Crystal & Case & Theory & Remark & Energy of the transition state relative to the gas-phase reactant [eV] \\
\hline
reaction Ru(Me-amd)2(CO)2* → Ru(Me-amd)2(CO)* + CO* on Ru(0001) precovered with 5.7 CO per nm² & 1.59 nm² cell, Me-amd: N,N'-dimethylacetamidinate & RPBE//rev-vdW-DF2 & - & 1.64 \\
reaction Ni(iPr-amd)2* → Ni(iPr-amd)* + iPr-amd* on Al-terminated NiAl(100) & iPr-amd: N,N'-diisopropylacetamidinate & optB88-vdW//rev-vdW-DF2 & the same calculation in rev-vdW-DF2 missed its lab check; the path may rise further; only an estimate, as no saddle converged & -1.02 \\
bond cleavage in CH3OH* yielding CH2OH* and H* on the (111) facet of Ir after preadsorption of 1.9 C5H4Et per nm² & lateral cell area: 1.61 nm² & optB88-vdW//rev-vdW-DF2 & the same calculation in rev-vdW-DF2 missed its lab check on clean surfaces' barriers; any barrier to entering the layer is left out & 0.15 \\
reaction SiH2I2* → SiHI2* + H* on Si-terminated PtSi(011) (axes b < a < c) precovered with 3.8 CH3 per nm² & lateral cell area: 1.58 nm² & rev-vdW-DF2 & this method missed its lab check on clean surfaces' barriers; any barrier to entering the layer is left out & -0.37 \\